Computed values

At the TPSS level, delafossite copper(I) aluminate [R3̄m] (remark: doubtful: it includes the strain energy of another functional's geometry) shows a heat of formation of -2.12 eV per atom.
According to WC, SrPt2GeSi [P4/nmm] (remark: doubtful: the cells may differ in a second way, such as a distortion that only some of them made, so their differences needn't come from the stated change) has a DOS within ~0.4 eV of EF of 0.477 states/eV per atom.